Simulation summary

the gas-phase oxidative addition MoBr4 + Si2H6 → Mo(SiH3)2Br4 by PW6B95-D3(BJ)//ωB97X-D3(BJ) (remark: the same calculation in ωB97M-V missed its lab check on transition metals' reaction enthalpies) => enthalpy change of the reaction at 298 K 86.6 kJ/mol
gas-phase reaction As(OEt)3 → AsH(OEt)2 + MeCHO by CCSD(T)//PBE0-D3(BJ) (remark: not checked against measurements) => reaction enthalpy ΔH_r at T = 298 K 104.8 kJ/mol